Ta2ZrC2Si (space group I4mm) | r²SCAN+SOC | average DOS within approximately ±0.2 eV of the Fermi level: 0.313 states/eV per atom
Ca1 Ge4 Ir4 Sr1 (space group #65) | optB88-vdW | average DOS within approximately ±0.2 eV of the Fermi level: 0.279 states/eV per atom
Cu5InGe (space group P4/mmm) | PBEsol | c33: 154.6 GPa | c44: 54.78 GPa | Poisson's ratio (Hill): 0.371 | longitudinal wave velocity of the polycrystalline aggregate: 4.503 km s⁻¹ | transverse acoustic velocity v_T in polycrystalline form: 2.040 km s⁻¹ | Θ_D (elastic): 284.0 K
As1 Ga4 P2 Sb1 (space group #156), +1% uniaxial strain parallel to [1-100] | CAM-B3LYP | ΔE vs. the undeformed cell: 1.031 meV/atom | uniaxial tensile stress (negative in compression): 1.447 GPa
beta-V2O5, -1.2% uniaxial strain parallel to [100] | rVV10 | frequency of the lowest Γ-point optical mode (negative values denote imaginary frequencies): 89.85 cm^-1
Ba2 La1 Nb1 O6 (space group #148), (0001) biaxial strain, ε = +0.8% | GAM | ⟨ε_∞⟩: 4.814 | long-wavelength refractive index n_∞ averaged over polarisation directions: 2.194 | birefringence Δn (n_e − n_o): -0.026
Mn1 Pt2 Sc1 (space group #139) | HSE06 | calculated electronic band gap: 0.0 eV
As1 Ba1 Ca1 In2 P1 (space group #12) | M05-2X | calculated electronic band gap: 2.4 eV